{"compound": "rhombohedral Sb", "space_group": "R-3m", "method": "LDA", "lowest optical phonon at the zone centre (negative if imaginary) [cm⁻¹]": 100.5}